DFT results

Within LAK on r2SCAN geometries, an O atom (bonded to 1 In, 1 Ga and 1 Zn at 1.82 to 2.17 Å) in amorphous 1:3:6 indium-gallium-zinc oxide (defect-free, quenched sample 8) (remark: such values missed their lab check; a learned potential made the glass) is found to have a ¹⁷O quadrupole coupling constant (C_Q) of 5.13 MHz.
interstitial F in amorphous In-Ga-Zn oxide (In:Ga:Zn = 3:2:1) (mean over sites) was studied in HSE06 (relaxed in HSE06) + transition-state theory with r2SCAN prefactors (remark: a learned potential made the glass; not checked against measurements; a lower hop is often missed; one hop doesn't show how mobile it is), where its lg of the lowest-barrier F migration-hop rate in s⁻¹, charge -1, at 100 °C equals -0.1, its lg of the lowest-barrier F migration-hop rate in s⁻¹, charge -1, at 250 °C equals 3.6 and its lg of the lowest-barrier F migration-hop rate in s⁻¹, charge -1, at 400 °C equals 5.7.
Within ωB97M-V//r2SCAN+rVV10, the reaction Cu* + Cl* + HBr(g) → CuBr* + HCl(g) at a top Cu atom (originally bonded to 3 Cl) on (110) surface of CuCl (1.60 nm² cell) (remark: not checked against measurements; the whole slab distorted, so it may not be the real surface) is found to have a reaction energy for uptake of the ligand of -0.25 eV.
Within ωB97M-V/SMD//B3LYP-D4, the aqueous cleavage of the Ti-O bond of Ti(OH)F2-OTi(OH)3 (a cluster model of TiO2) by HF (3 further explicit waters, etchant at 1 mol/L, a path on which the metal first binds the new group) (remark: this method missed its lab check; includes the metal's uptake of water; the metal may hold too few waters; forms with a further bridge, which can be much lower, were left out) is found to have a relative electronic energy of the pre-reactive complex (separated reactants set to zero) of -88.0 kJ/mol, a TS1 electronic energy relative to infinitely separated reactants (Ti-F bond forming, H transferring) of -79.6 kJ/mol, an electronic energy, with respect to the isolated reactants, of the intermediate with the bond unbroken and a new group other than H2O bound to the metal centre of -137.0 kJ/mol and an E_el(product complex) − E_el(separated reactants) of -99.8 kJ/mol.